DFT results

Se vacancy with added O near the interface of amorphous HfO2 on monolayer WSe2, interface 1, 1.6 Å deep in the monolayer WSe2 / HSE06+D3(BJ) (remark: one site in one model; shallow levels aren't counted) / most stable charge state from VBM to CBM of ML WSe2: 0.00 e